r2SCAN gives tetragonal AlTi4Si3 (I4/mmm) a density of 4.298 g cm⁻³, a mean NN distance of 2.739 Å, a cell length a of 5.477 Å, a cell parameter along the c axis of 7.797 Å and an average distance from the Al site to its 12 nearest neighbors of 2.745 Å.
PBE gives RbBiZr2O6 (P4/mmm) a density of 6.548 g cm⁻³, a mean NN distance of 2.244 Å, a cell length a of 4.177 Å, a cell parameter along the c axis of 8.326 Å and an average distance from the Rb site to its 12 nearest neighbors of 3.089 Å.
PBEsol predicts that trigonal Cd3SSe2 (P-3m1) has a density of 6.780 g cm⁻³, a mean NN distance of 2.770 Å, a cell length a of 3.931 Å, a cell parameter along the c axis of 9.652 Å and an average distance from the Cd site to its 6 nearest neighbors of 2.782 Å.
PBEsol gives BaFe2P2I2 (Immm) (spins alternating (001) planes) a density of 5.196 g cm⁻³ and a mean NN distance of 2.386 Å.
PBE predicts that rhombohedral Sn2Cu3Ag3 (R-3m) has a density of 9.077 g cm⁻³, a mean NN distance of 2.706 Å, a cell length a of 4.596 Å, a cell parameter along the c axis of 22.55 Å and an average distance from the Ag site to its 8 nearest neighbors of 2.886 Å.
PBE predicts that monoclinic Ta2WGe2Si4 (C2) has a density of 9.930 g cm⁻³, a mean NN distance of 2.580 Å, a cell length a of 4.808 Å, a b lattice parameter of 8.418 Å, a cell parameter along the c axis of 6.638 Å and a conventional-cell β of 90.13 °.
rev-vdW-DF2 gives Ge2Al2O5 (P-3m1) a density of 4.625 g cm⁻³, a mean NN distance of 2.067 Å, a cell length a of 2.983 Å, a cell parameter along the c axis of 13.01 Å and an average distance from the Al site to its 3 nearest neighbors of 1.840 Å.
PBE predicts that HfN (F-43m) has a density of 10.79 g cm⁻³, a mean NN distance of 2.127 Å, a cell length a of 4.911 Å and a minimum nearest-neighbour distance for Hf of 2.127 Å. Measurements on HfN (Fm-3m) find a density of 14 g/cm³.
PBEsol gives trigonal Ta2Ti (P-3m1) a density of 13.14 g cm⁻³, a mean NN distance of 2.795 Å, a cell length a of 4.600 Å, a cell parameter along the c axis of 2.826 Å and an average distance from the Ti site to its 8 nearest neighbors of 2.836 Å.
PBE gives rhombohedral HfLi8O6 (R-3) a density of 4.065 g cm⁻³, a mean NN distance of 1.942 Å, a cell length a of 5.492 Å, a cell parameter along the c axis of 15.48 Å and an average distance from the Hf site to its 6 nearest neighbors of 2.112 Å.
PBEsol predicts that orthorhombic ordered Ta0.5Nb0.5Sb (Imm2) has a density of 10.39 g cm⁻³, a mean NN distance of 2.772 Å, a cell length a of 3.687 Å, a b lattice parameter of 3.708 Å, a cell parameter along the c axis of 12.10 Å and an average distance from the Sb site to its 6 nearest neighbors of 2.781 Å.
PBE+D3(BJ) predicts that hexagonal ordered MoS1.5Te0.5 (P-6m2) (P3m1 configuration, 15% heteroatomic pairs) has a density of 6.131 g cm⁻³, a mean NN distance of 2.484 Å, a cell length a of 3.227 Å and a cell parameter along the c axis of 24.98 Å.
r2SCAN predicts that ZnSnPBi (Pmm2) has a density of 6.252 g cm⁻³, a mean NN distance of 2.535 Å, a cell length a of 4.267 Å, a b lattice parameter of 4.288 Å, a cell parameter along the c axis of 6.156 Å and an average distance from the Bi site to its 4 nearest neighbors of 2.777 Å.
rev-vdW-DF2 gives trigonal HfSnVSe6 (P3m1) a density of 6.394 g cm⁻³, a mean NN distance of 2.642 Å, a cell length a of 3.695 Å, a cell parameter along the c axis of 18.06 Å and an average distance from the Hf site to its 6 nearest neighbors of 2.666 Å.
r2SCAN gives RbWP2F (P4/mmm) a density of 5.777 g cm⁻³, a mean NN distance of 2.507 Å, a cell length a of 4.698 Å and an average distance from the P site to its 2 nearest neighbors of 2.349 Å.
r2SCAN gives metacinnabar (HgS) a density of 7.380 g cm⁻³, a mean NN distance of 2.571 Å, a cell length a of 5.938 Å and a minimum nearest-neighbour distance for Hg of 2.571 Å. When it is measured, the density is 7.7 g/cm³ (zincblende, 300 K) and a = 5.85 Å (zincblende, 300 K).
PBEsol gives tetragonal LiAgSe (P4/mmm) a density of 4.669 g cm⁻³, a mean NN distance of 2.514 Å, a cell length a of 3.756 Å, a cell parameter along the c axis of 4.886 Å and an average distance from the Ag site to its 2 nearest neighbors of 2.443 Å.
PBEsol predicts that Zr2V2GeSi (P4mm) has a density of 6.585 g cm⁻³, a mean NN distance of 2.603 Å, a cell length a of 3.667 Å, a cell parameter along the c axis of 7.222 Å and a first-shell ⟨d⟩ at the Zr site of 2.953 Å.
r2SCAN predicts that tetragonal AgTh2 (I4/mcm) has a density of 11.29 g cm⁻³, a mean NN distance of 3.116 Å, a cell length a of 7.626 Å, a cell parameter along the c axis of 5.785 Å and an average distance from the Ag site to its 10 nearest neighbors of 3.160 Å. In experiments on AgTh2 (I4/mcm), a = 7.56, c = 5.84 Å (CuAl2 type).
PBEsol gives trigonal NbHfP2 (P-3m1) (P-3m1 configuration, 25% heteroatomic pairs) a density of 8.290 g cm⁻³, a mean NN distance of 2.517 Å, a cell length a of 3.587 Å and a cell parameter along the c axis of 23.97 Å.
PBE+D3(BJ) predicts that hexagonal ReZrS2Te2 (P-6m2) has a density of 7.550 g cm⁻³, a mean NN distance of 2.666 Å, a cell length a of 3.371 Å, a cell parameter along the c axis of 13.34 Å and an average distance from the Zr site to its 6 nearest neighbors of 2.922 Å.
PBEsol predicts that rhombohedral GaCuSTe (R3m) has a density of 5.459 g cm⁻³, a mean NN distance of 2.344 Å, a cell length a of 3.969 Å, a cell parameter along the c axis of 19.59 Å and an average distance from the Cu site to its 3 nearest neighbors of 2.317 Å.
PBEsol gives monoclinic TaHfN2 (C2/m) a density of 14.40 g cm⁻³, a mean NN distance of 2.227 Å, a cell length a of 12.67 Å, a b lattice parameter of 2.987 Å, a cell parameter along the c axis of 7.758 Å and a conventional-cell β of 114.0 °.
r²SCAN+D3(BJ) predicts that Y2Bi2AsCl (P3m1) has a density of 6.557 g cm⁻³, a mean NN distance of 2.960 Å, a cell length a of 3.977 Å, a cell parameter along the c axis of 26.12 Å and an average distance from the As site to its 6 nearest neighbors of 2.861 Å.
PBEsol gives orthorhombic ordered HgS0.5Se0.5 (Pmc2_1) a density of 7.806 g cm⁻³ and a mean NN distance of 2.580 Å.
PBEsol predicts that hexagonal SnInHgAu2 (P-6m2) has a density of 12.05 g cm⁻³, a mean NN distance of 2.797 Å, a cell length a of 4.390 Å, a cell parameter along the c axis of 13.68 Å and an average distance from the Hg site to its 7 nearest neighbors of 2.930 Å.
PBEsol predicts that rhombohedral ordered GeS0.5Se0.5 (R-3m) has a density of 5.258 g cm⁻³, a mean NN distance of 2.715 Å, a cell length a of 3.856 Å, a cell parameter along the c axis of 37.72 Å and an average distance from the Ge site to its 6 nearest neighbors of 2.726 Å.
PBE predicts that orthorhombic GeNbCSn (Pmm2) has a density of 5.916 g cm⁻³, a mean NN distance of 2.239 Å, a cell length a of 3.554 Å, a b lattice parameter of 3.781 Å, a cell parameter along the c axis of 6.188 Å and an average distance from the Nb site to its 2 nearest neighbors of 2.054 Å.
PBE predicts that cubic TiHfSr2O6 (Fm-3m) ([001] axis strained uniaxially by -3.6%) has a density of 6.360 g cm⁻³, a mean NN distance of 2.130 Å, a minimum distance from Ti to its nearest neighbors of 1.886 Å, a maximum first-shell bond length around titanium of 1.994 Å and an avg. transverse strain ε_T of 0.819 %.
r2SCAN predicts that cubic double perovskite WNiSr2O6 has a density of 6.937 g cm⁻³, a mean NN distance of 2.104 Å, a cell length a of 7.894 Å and an average distance from the Sr site to its 12 nearest neighbors of 2.791 Å. Experimentally, WNiSr2O6 (tetragonal double perovskite, I4/m) has a density of 6.97 g/cm³ (powder, nanostructure, 292 K, X-ray density, nanocrystalline, 49 nm crystallites, XRD Rietveld refinement).
PBEsol predicts that trigonal CuInS2 (P3m1) has a density of 5.327 g cm⁻³, a mean NN distance of 2.327 Å, a cell length a of 3.751 Å, a cell parameter along the c axis of 6.203 Å and an average distance from the In site to its 6 nearest neighbors of 2.655 Å. Experiment gives CuInS2 (chalcopyrite, I-42d) a density of 4.75 g/cm³.
PBEsol gives NbSiC2 (P63mc) (P3m1 order with 50% unlike pairs) a density of 4.958 g cm⁻³ and a mean NN distance of 1.954 Å.